At the HSE06 on r²SCAN geometries level, MgZnO₂ in space group Pmc2₁ doped to 2.6×10²¹ cm⁻³ with Nb on the Mg sublattice (12.5% of sites) (ordered alloy, periodic array of neutral dopants, at the undoped r2SCAN lattice, no spin-orbit coupling) (remark: this method missed its lab check) shows a theoretical change in the band gap on doping (between the host-like band edges) of -0.209 eV.